- a-InGaZnO4 (low density, 4.75 g/cc), Ga atom (neighbours O at 1.84, 1.85, 1.86 and 1.95 Å; nearest metal Ga at 3.20 Å; 1.86 Å from the defect) at an O vacancy (charge +2; the missing O was bonded to 1 In and 2 Ga; nearest metals Ga at 1.9 Å, Ga at 2.0 Å, In at 2.4 Å, Ga at 3.3 Å and Ga at 3.5 Å): LAK on r2SCAN geometries (remark: such values missed their lab check; a learned potential made the glass) quadrupole coupling C_Q of ⁷¹Ga 18.1 MHz, field-gradient asymmetry η 0.52